Simulation summary

Crystal  Space group  Theory  Bulk modulus [GPa]
Ir2WO6  P42/mnm  r2SCAN+U  280